r2SCAN meta-GGA run on BaAu (Pnma) finished: formation energy = -0.8 eV/atom
DFT (PBEsol) run on Ti₃O (Fddd) finished: formation energy = -1.4 eV/atom
r2SCAN+rVV10 run on TlAg₃Te₂ (C2/m) finished: formation energy = -0.2 eV/atom
r2SCAN meta-GGA run on Mg₂HfSe₄ (Imma) finished: formation energy = -1.5 eV/atom